{"compound": "3C-SiC (space group F-43m) with 1.56% of the Si atoms replaced by V (7.6×10²⁰ cm⁻³)", "system": "without spin-orbit coupling, r2SCAN cell size and shape kept as before doping, periodically spaced neutral dopants, local point group -42m", "method": "r2SCAN", "remark": "not checked against measurements; another form is close in energy, and other methods may prefer it", "average energy above E_V of the second-lowest majority-spin V d-derived level in the CB [eV]": 2.98, "onset of the second-lowest majority-spin V d-derived conduction-band level above the VBM [eV]": 2.46, "upper edge of the second-lowest majority-spin V d resonance in the conduction band relative to the VBM [eV]": 3.59, "filling fraction of the second-lowest V d level in the conduction band for the majority spin [%]": 0.0, "V-projected weight of the second-lowest majority-spin V d level within the conduction band [%]": 40}